r2SCAN+rVV10 predicts that bis(ethylbenzene)molybdenum adsorbed on a full inhibitor layer of 3-hexyne (bound by hexyne → C6H9* + ½ H2; 2.8 per nm²), less one molecule per cell, on TiN(100) (clean surface) (slab cell with a surface area of 1.78 nm²) has a shortest hydrogen–titanium distance, from the molecule to the surface of 2.74 angstrom, a h(Mo) of the precursor above the uppermost heavy atom of the unperturbed layer of 0.1 angstrom and a net Bader charge of the adsorbed molecule of 0.02 e.